DFT results

Crystal	Case	Theory	Remark	Result
hydroxylated α-Al2O3(0001) surface with 15.3 bridging OH groups per nm²	surface O atom (bonded to H and 2 Al, and to Al of the adsorbate; donating an H bond to O; 0.1 Å above the adsorbate-free surface's top heavy atom) beside the adsorbed product of the step O-AlEt2* + H2O2 → O-AlEt(OEt)* + H2O (earlier: AlEt3 monomer binds at O-H and loses Et as C2H6), adsorption density 0.73 nm⁻²	r²SCAN ΔSCF on r²SCAN+rVV10 geometries	its lab check passed, but had no case like this; the product may have lower forms	O 1s binding energy (referenced to the vacuum level of the adsorbate-free surface, calibrated to one measured line) 536.19 eV; O 1s CLS relative to the substrate component 1.95 eV; initial-state contribution to the O 1s core-level shift relative to the substrate peak 1.39 eV; screening component of the substrate-referenced oxygen 1s binding-energy shift 0.56 eV
(0001)-oriented wurtzite-phase ZnO, surface-hydroxylated to 5.6 bridging OH groups/nm²	surface O atom (bonded to 2 Zn, and to Zn of the adsorbate; 0.2 Å above the adsorbate-free surface's top heavy atom) beside the adsorbed product of the step O-ZnMe* + H2O → O-Zn(OH)* + CH4 (earlier: ZnMe2 binds at O-H and loses Me as CH4), adsorption density 0.92 nm⁻²	HSE06 ΔSCF on r²SCAN+rVV10 geometries	its lab check passed, but had no case like this; the slab has an unscreened polarization field; the slab's own field lowers the top's lines by roughly 0.2 eV against the substrate's; the product may have lower forms	O 1s binding energy (referenced to the vacuum level of the adsorbate-free surface, calibrated to one measured line) 532.46 eV; O 1s CLS relative to the substrate component -0.65 eV